Within DFT-r2SCAN, diffusion of the pair of substitutional Cu and a vacancy on Si sites along the (211) twin boundary in C11b MoSi2 (remark: not checked against measurements) is found to have a ΔE_seg (reference: same defect in bulk MoSi₂, negative = segregation favored) of -1.89 eV.